Simulation summary

With HSE, we obtain for a Ca-on-Ga substitution complexed with a Zn-on-Ga substitution in beta-Ga2O3 (charge -1, spin 1/2, on the Ga site with 4 O at a mean 1.84 Å and the Ga site with 6 O at a mean 2.00 Å, about C1 symmetry, nucleus: O with 3 Ga at 1.87 to 2.00 Å, 2.5 Å from the atom with the most spin) an isotropic ¹⁷O hyperfine coupling a of -34.1 MHz, an axial ¹⁷O hyperfine coupling b (A∥ = a + 2b) of -22.1 MHz, a quadrupole coupling eQVzz/h of ¹⁷O of 3.50 MHz, a field-gradient asymmetry η of 0.02, a net spin on the atom (in its Voronoi cell) of 0.126 electrons and a net s spin on the atom (in its PAW sphere) of 0.005 electrons. With rev-vdW-DF2, we obtain for SiHI3* dissociation to SiHI2* and I* on C54-phase TiSi2(131) with mixed Si/Ti termination (indexed with a < b < c) (remark: this method missed its lab check; it probably has a faster way to split; further bonds break past the saddle) an activation barrier from the adsorbed reactant of 0.03 eV and an energy of the transition state relative to the gas-phase reactant of -2.93 eV. With LAK ΔSCF on r2SCAN geometries, we obtain for an O atom (neighbours Ga at 1.86 Å (which has 4 O), In at 2.03 Å (5 O), In at 2.10 Å (6 O)) in amorphous In-Ga-Zn oxide (In:Ga:Zn = 10:1:1) (defect-free, quenched sample 7) (remark: not checked against measurements; a learned potential made the glass) a core-level O 1s binding-energy shift (relative to its element's mean in the defect-free film) of 0.20 eV. With r²SCAN, we obtain for an O atom (bonded to 3 Zn; to 4 Zn without the defect; 2.07 Å from the defect) at interstitial H (charge -1; as a hydroxyl; nearest metals Zn at 2.4 Å, Zn at 2.4 Å, Zn at 2.5 Å, Zn at 2.6 Å and Zn at 2.6 Å) in amorphous In-Zn oxide (In:Zn = 1:5) (remark: not checked against measurements; a learned potential made the glass; it may ionize in a larger cell; metals trap two of the electrons, and in HSE06 such forms are almost never as stable as charge +1; includes a lasting rearrangement of the glass; without the cell's charged background, about 0.2 eV higher per unit of positive charge; with the core hole its sign may differ) an initial-state O 1s binding-energy shift (relative to its element's mean in the defect-free film) of -0.51 eV and an initial-state O 1s binding-energy shift (relative to the same atom without the defect) of 0.11 eV. Calculations on the gas-phase proton-transfer reaction SiH2ClCH3 + H2 → SiH3Cl + CH4 with transition-state theory with Eckart tunneling on ωB97M-V//ωB97X-D3(BJ) (remark: this method missed its lab check on rates) yield a log10 of the reaction probability per collision (100 °C, high-pressure limit) of -42.2, a log10 of the reaction probability per collision (200 °C, high-pressure limit) of -34.2, a log10 of the reaction probability per collision (300 °C, high-pressure limit) of -28.9 and a log10 of the reaction probability per collision (400 °C, high-pressure limit) of -25.2. With r2SCAN on HSE06 geometries, we obtain for O on N's site next to Si on N's site in β-Si3N4 [P63/m] (charge -1, spin 1/2, on the N site with 3 Si at a mean 1.74 Å and the N site with 3 Si at a mean 1.74 Å, about C1 symmetry, nucleus: Si with 3 N at 1.75 to 1.78 Å, with the most spin) (remark: the isotropic part lacks core polarization) an isotropic ²⁹Si hyperfine coupling a of -1085 MHz and an axial ²⁹Si hyperfine coupling b (A∥ = a + 2b) of -48.7 MHz. Calculations on AlN [F-43m, #216] (under uniaxial tension along [100], all other stress components relaxed) with GGA-PBEsol yield a true tensile stress (at 15% tensile strain) of 37.9 GPa, a true tensile stress (at 17.5% tensile strain) of 45.2 GPa and a true tensile stress (at 20% tensile strain) of 52.3 GPa. With HSE06 ΔSCF on r2SCAN geometries, we obtain for a P-on-Si substitution complexed with H in an interstitial position in hafnon (HfSiO4) (charge -2, atom: Si with 1 H at 1.55 Å, 4 O at 1.73 to 1.78 Å and 1 P at 2.30 Å, 1.5 Å from the defect) (remark: such values missed their lab check; the frozen core may make Si's shifts 10 to 20% too large) a core-level Si 2p binding-energy shift (relative to the perfect crystal) of -1.54 eV. Calculations on the reaction In-O-H* + SiCl4 → In-O-SiCl3* + HCl (next cycle's ligand exchange; following O-H* + InMe3 → O-InMe2* + CH4 and then O-InMe2* + H2O → O-InMe(OH)* + CH4 and then O-InMe(OH)* + H2O → O-In(OH)2* + CH4; the grafted In is bonded to one O and one OH of the surface) on hydroxylated α-cristobalite SiO2(101) (single silanols, 4.9 OH/nm²) (in-plane supercell area of 1.63 nm²) with transition-state theory on HSE06-D3(BJ)//r2SCAN+rVV10 with a ωB97M-V cluster correction (remark: r2SCAN+rVV10 missed its lab check on barriers; a lower path may exist; other bonds change too; the starting surface has a lower form; this method's largest rise lies between other states) yield a log10 of the rate of crossing the barrier in s⁻¹ (from the gas at 1 Torr, per free site, 100 °C) of 2.5, a log10 of the rate of crossing the barrier in s⁻¹ (from the gas at 1 Torr, per free site, 200 °C) of 2.1, a log10 of the rate of crossing the barrier in s⁻¹ (from the gas at 1 Torr, per free site, 300 °C) of 1.9 and a log10 of the rate of crossing the barrier in s⁻¹ (from the gas at 1 Torr, per free site, 400 °C) of 1.8. With r2SCAN-D4//ωB97X-D3(BJ), we obtain for the Cr(CO)5 + C2H4 dissociation channel of the isolated Cr(C2H4)(CO)5 molecule (remark: not checked against measurements) a bond dissociation energy at 0 K of 1.24 eV. Calculations on the recoil ejection of Ta from the surface of bare cubic TaN(100) (kick along the outward normal to the Ta atom, which has 5 Ta-N bonds to the surface and lies 0.35 Å below the highest atom, 0.77 nm² cell at 0 K) with r2SCAN molecular dynamics (remark: not checked against measurements; r2SCAN probably overstates the slab's magnetism; from the kinematics of one elastic head-on hit from behind, so not a sputtering threshold) yield a minimum He ion energy to give the threshold recoil of 109 eV, a minimum Ne ion energy to give the threshold recoil of 25.6 eV, a minimum Ar ion energy to give the threshold recoil of 15.6 eV, a minimum Kr ion energy to give the threshold recoil of 10.7 eV, a minimum Xe ion energy to give the threshold recoil of 9.47 eV and a minimum electron energy to give the threshold recoil of 508 keV. Calculations on the band of the O-H stretch of hydrogen-bonded OH bonded to two Hf (the lower in wavenumber of 2 such; one mode per cell) at the reacting site after the step O-H* + O-HfCl3* → (O)2HfCl2* + HCl (earlier: HfCl4 binds at O-H and loses Cl as HCl) on a-HfO2 terminated by OH at an areal density of 6.7 nm⁻² (in-plane cell area of 1.2 nm²) with r2SCAN+rVV10 (remark: such values missed their lab check in r2SCAN+rVV10; one small patch, and a learned potential made the glass; the product may have lower forms; rough for a hydrogen-bonded group) yield an anharmonic wavenumber (Morse estimate) of 3341 cm-1. With HSE, we obtain for a Sr-on-La substitution in rhombohedral LaAlO3 [R-3c, #167] (lowest-energy structure taken separately for each charge) (remark: rough, as the host's stress is far from linear; not checked against measurements) a pressure coefficient of the transition level's height above the valence band (+1/0) of -5 meV/GPa and a pressure coefficient of the transition level's depth below the conduction band (+1/0) of -4 meV/GPa. With r2SCAN+rVV10, we obtain for individual V atom on a free-standing 1H-MoSe2 membrane with a hole of one Mo atom and the six Se atoms bonded to it (remark: this method missed its lab check; the top is a crossing of two electronic states; includes a lasting relaxation of the sheet; the empty opening is metastable) an energy relative to the free atom (at the transition state for passing through) of -5.79 eV, an energy relative to bulk V (at the transition state for passing through) of -0.88 eV and an energy relative to an adatom on the pristine sheet (at the transition state for passing through) of -3.82 eV. Calculations on gaseous Hdmamp (name: 1-dimethylamino-2-methyl-2-propanol) with CCSD(T)//ωB97X-D3(BJ) yield a vertical ionization energy of 8.60 eV and an adiabatic ionization energy of 7.53 eV. With r²SCAN, we obtain for a S-site vacancy in sphalerite (ZnS) (overall spin moment 1 μB when the defect charge is +1, 0 μB when it is 0) (remark: one charge is never the lowest (negative U); from an extrapolated curve; such values missed their lab check) a relaxation energy (charge +1, from the geometry of charge 0) of 1.18 eV.